First-principles data

YNiPuO₆ in P-31c by r²SCAN+U => volume 13.0 Å³ per atom